Calculations on the reaction Ir(acac)(CO)2* → Ir(CH3C(O)CC(CH3)O)(CO)2* + H* on Ir(111) precovered with 5.6 CO per nm² (1.61 nm² cell, acac: acetylacetonate) with rev-vdW-DF2 (remark: this method missed its lab check on clean surfaces' barriers) yield an activation barrier from the adsorbed reactant of 1.14 eV, a reverse activation barrier from the separately adsorbed products of 1.50 eV and an energy of the transition state relative to the gas-phase reactant of -0.96 eV. Calculations on the reaction cyclo[CH2CH2CH2CH2CH2CH]* → cyclo[CH2CH2CH2CH2CHCH]* + H* on Si-terminated C49-TiSi2(021) (axes a < c < b) with r2SCAN+rVV10//rev-vdW-DF2 (remark: the same calculation in rev-vdW-DF2 missed its lab check) yield an activation barrier from the adsorbed reactant of 1.45 eV. With optB88-vdW//rev-vdW-DF2, we obtain for cleavage of hydrogen from surface-bound SiH3N(CH3)2, with SiH2N(CH3)2 and H both staying adsorbed, on tetragonal MoSi2(112) terminated by silicon (remark: the same calculation in rev-vdW-DF2 missed its lab check; the saddle has no imaginary mode on a rigid slab) an activation barrier from the adsorbed reactant of 0.47 eV and an energy of the transition state relative to the gas-phase reactant of -0.84 eV. With rev-vdW-DF2, we obtain for the reaction Mo((CH3)3CN)2(N(CH3)2)2* → Mo((CH3)3CN)2(CH3NCH2)(N(CH3)2)* + H* on Mo(110) precovered with 3.4 N(CH3)2 per nm² (1.75 nm² cell) (remark: this method missed its lab check on clean surfaces' barriers; the layer rearranges into a higher form than its reference, and a lower one may exist) an activation barrier from the adsorbed reactant of 1.00 eV and an energy of the transition state relative to the gas-phase reactant of 0.47 eV. Calculations on the reaction Ru(acac)3* → Ru(CH3C(O)CHC(CH2)O)(acac)2* + H* on Ru(0001) precovered with 5.0 O per nm² (1.59 nm² cell, acac: acetylacetonate) with RPBE//rev-vdW-DF2 (remark: the reactant is unbound in this method, so this means little) yield an activation barrier from the adsorbed reactant of 0.14 eV. With optB88-vdW//rev-vdW-DF2, we obtain for the transfer of one hydrogen atom from adsorbed Mo(NH2)(OH) to the Mo/N-terminated β-Mo2N(001) surface to leave adsorbed Mo(NH)(OH) (remark: the same calculation in rev-vdW-DF2 missed its lab check; the program warned about an electronic state) an activation barrier from the adsorbed reactant of 1.21 eV. With r2SCAN+rVV10//rev-vdW-DF2, we obtain for the reaction CH3NC(CH3)NCHO* → CH3NC(CH3)NCO* + H* on Cu(111) (remark: the same calculation in rev-vdW-DF2 missed its lab check) an activation barrier from the adsorbed reactant of 1.25 eV. Calculations on the reaction HCN* → CH* + N* on Si-terminated ZrSi2(021) (axes c < a < b) with r2SCAN+rVV10//rev-vdW-DF2 (remark: the same calculation in rev-vdW-DF2 missed its lab check) yield an activation barrier from the adsorbed reactant of 1.39 eV and an energy of the transition state relative to the gas-phase reactant of -0.54 eV.